Simulation summary

a free-standing (100) film of 6 cation layers cut from polar orthorhombic (Pca21) Hf0.5Zr0.5O2, polar axis c, Hf and Zr in alternate planes, 1×2 cell, bare, doped with 2 Nd for Hf and 1 O vacancy per 51 Å² cell, dopants in the second cation layer at the face with the lower vacuum level before doping by LDA on r²SCAN+rVV10 geometries (remark: not checked against measurements; the doped film is only metastable) => solution energy (taking up hexagonal Nd2O3 and giving off monoclinic HfO2) 0.553 eV per Nd, change on doping in the vacuum-level step (face with the higher vacuum level before doping minus face with the lower vacuum level before doping) 0.78 eV